Computed values

Compound & Case & Theory & Remark & Result \\
\hline
gaseous InMe2Ph & name: dimethyl(phenyl)indium & binary-encounter-Bethe (BEB) theory on G0W0 levels//ωB97X-D3(BJ) & this method missed its lab check & peak total electron-impact ionization cross section 25.7 Å² \\
gaseous SiH3(tBu) & name: (tert-butyl)silane & binary-encounter-Bethe (BEB) theory on G0W0 levels//ωB97X-D3(BJ) & this method missed its lab check & peak total electron-impact ionization cross section 16.3 Å² \\
gaseous GeFCl3 & name: trichlorofluorogermane & binary-encounter-Bethe (BEB) theory on G0W0 levels//ωB97X-D3(BJ) & this method missed its lab check & peak total electron-impact ionization cross section 13.1 Å² \\
gaseous CuCp(N2) & name: (cyclopentadienyl)(dinitrogen)copper & binary-encounter-Bethe (BEB) theory on G0W0 levels//ωB97X-D3(BJ) & not checked against measurements & peak total electron-impact ionization cross section 18.7 Å²; electron energy at the peak of the ionization cross section 85 eV \\
gaseous SbMe2(OiPr) & name: isopropoxodimethylantimony & binary-encounter-Bethe (BEB) theory on Hartree-Fock orbitals with an ωB97M-V threshold & this method missed its lab check & peak total electron-impact ionization cross section 19.5 Å² \\
gaseous F2 & name: fluorine & binary-encounter-Bethe (BEB) theory on G0W0 levels//ωB97X-D3(BJ) & this method missed its lab check & peak total electron-impact ionization cross section 2.62 Å² \\
gaseous ScS & name: scandium monosulfide & binary-encounter-Bethe (BEB) theory on G0W0 levels//ωB97X-D3(BJ) & not checked against measurements & peak total electron-impact ionization cross section 10.1 Å²; electron energy at the peak of the ionization cross section 52 eV \\
gaseous Mn(allyl)2 & name: bis(allyl)manganese & binary-encounter-Bethe (BEB) theory on G0W0 levels//ωB97X-D3(BJ) & not checked against measurements; a ground state's spin is unsure & peak total electron-impact ionization cross section 21.4 Å²; electron energy at the peak of the ionization cross section 74 eV \\
gaseous Zn(OEt)2 & name: diethoxozinc & binary-encounter-Bethe (BEB) theory on Hartree-Fock orbitals with an ωB97M-V threshold & this method missed its lab check & peak total electron-impact ionization cross section 15.8 Å² \\
gaseous Mg(EtCp)(NH2) & name: amido(ethylcyclopentadienyl)magnesium & binary-encounter-Bethe (BEB) theory on Hartree-Fock orbitals with an ωB97M-V threshold & this method missed its lab check & peak total electron-impact ionization cross section 21.0 Å² \\
gaseous SiMe3I & name: iodotrimethylsilane & binary-encounter-Bethe (BEB) theory on G0W0 levels//ωB97X-D3(BJ) & this method missed its lab check & peak total electron-impact ionization cross section 18.6 Å² \\
gaseous IrCp(PH3) & name: (cyclopentadienyl)(phosphine)iridium & binary-encounter-Bethe (BEB) theory on G0W0 levels//ωB97X-D3(BJ) & not checked against measurements & peak total electron-impact ionization cross section 26.5 Å²; electron energy at the peak of the ionization cross section 66 eV \\
gaseous As(OMe)2 & name: dimethoxoarsenic & binary-encounter-Bethe (BEB) theory on Hartree-Fock orbitals with an ωB97M-V threshold & this method missed its lab check & peak total electron-impact ionization cross section 11.8 Å² \\
gaseous LaCp3 & name: tris(cyclopentadienyl)lanthanum & binary-encounter-Bethe (BEB) theory on G0W0 levels//ωB97X-D3(BJ) & not checked against measurements & peak total electron-impact ionization cross section 43.1 Å²; electron energy at the peak of the ionization cross section 69 eV \\
gaseous GaClI & name: chloroiodogallium & binary-encounter-Bethe (BEB) theory on G0W0 levels//ωB97X-D3(BJ) & this method missed its lab check & peak total electron-impact ionization cross section 12.0 Å² \\
gaseous Sn(O)Me & name: methyloxotin & binary-encounter-Bethe (BEB) theory on Hartree-Fock orbitals with an ωB97M-V threshold & this method missed its lab check; its ionization threshold is unsure & peak total electron-impact ionization cross section 8.12 Å² \\
gaseous NbH5 & name: niobium pentahydride & binary-encounter-Bethe (BEB) theory on G0W0 levels//ωB97X-D3(BJ) & not checked against measurements & peak total electron-impact ionization cross section 7.97 Å²; electron energy at the peak of the ionization cross section 62 eV \\
gaseous AsH2(NHtBu) & name: (tert-butylamino)arsine & binary-encounter-Bethe (BEB) theory on Hartree-Fock orbitals with an ωB97M-V threshold & this method missed its lab check & peak total electron-impact ionization cross section 17.4 Å² \\
gaseous Ni(OH)(acac) & name: (acetylacetonato)(hydroxo)nickel & binary-encounter-Bethe (BEB) theory on G0W0 levels//ωB97X-D3(BJ) & not checked against measurements & peak total electron-impact ionization cross section 20.4 Å²; electron energy at the peak of the ionization cross section 91 eV \\
gaseous CoF3 & name: cobalt trifluoride & binary-encounter-Bethe (BEB) theory on G0W0 levels//ωB97X-D3(BJ) & not checked against measurements & peak total electron-impact ionization cross section 6.72 Å²; electron energy at the peak of the ionization cross section 125 eV \\
gaseous IrCp(CO)(PF3) & name: carbonyl(cyclopentadienyl)(trifluorophosphine)iridium & binary-encounter-Bethe (BEB) theory on G0W0 levels//ωB97X-D3(BJ) & not checked against measurements & peak total electron-impact ionization cross section 27.1 Å²; electron energy at the peak of the ionization cross section 82 eV \\
gaseous V(OMe)3 & name: trimethoxovanadium & binary-encounter-Bethe (BEB) theory on G0W0 levels//ωB97X-D3(BJ) & not checked against measurements & peak total electron-impact ionization cross section 19.0 Å²; electron energy at the peak of the ionization cross section 83 eV \\
gaseous SiCl3(hfac) & name: trichloro(hexafluoroacetylacetonato)silane & binary-encounter-Bethe (BEB) theory on Hartree-Fock orbitals with an ωB97M-V threshold & this method missed its lab check & peak total electron-impact ionization cross section 24.9 Å² \\
gaseous HfCl3(hmds) & name: (bis(trimethylsilyl)amido)trichlorohafnium & binary-encounter-Bethe (BEB) theory on Hartree-Fock orbitals with an ωB97M-V threshold & not checked against measurements & peak total electron-impact ionization cross section 36.5 Å²; electron energy at the peak of the ionization cross section 73 eV \\
gaseous GeMe(NH2)3 & name: triamino(methyl)germane & binary-encounter-Bethe (BEB) theory on G0W0 levels//ωB97X-D3(BJ) & this method missed its lab check & peak total electron-impact ionization cross section 15.2 Å² \\
gaseous Mo(SiH3)F5 & name: pentafluoro(silyl)molybdenum & binary-encounter-Bethe (BEB) theory on G0W0 levels//ωB97X-D3(BJ) & not checked against measurements & peak total electron-impact ionization cross section 14.2 Å²; electron energy at the peak of the ionization cross section 99 eV \\
gaseous PO2H & name: hydridodioxophosphorus & binary-encounter-Bethe (BEB) theory on Hartree-Fock orbitals with an ωB97M-V threshold & this method missed its lab check & peak total electron-impact ionization cross section 5.38 Å² \\
gaseous VO(NH2)2 & name: diamidooxovanadium & binary-encounter-Bethe (BEB) theory on G0W0 levels//ωB97X-D3(BJ) & not checked against measurements & peak total electron-impact ionization cross section 11.1 Å²; electron energy at the peak of the ionization cross section 84 eV \\
gaseous SiH3(NEt2) & name: (diethylamino)silane & binary-encounter-Bethe (BEB) theory on Hartree-Fock orbitals with an ωB97M-V threshold & this method missed its lab check & peak total electron-impact ionization cross section 16.9 Å² \\
gaseous TiCl4(py) & name: tetrachloro(pyridine)titanium & binary-encounter-Bethe (BEB) theory on Hartree-Fock orbitals with an ωB97M-V threshold & not checked against measurements & peak total electron-impact ionization cross section 26.1 Å²; electron energy at the peak of the ionization cross section 76 eV \\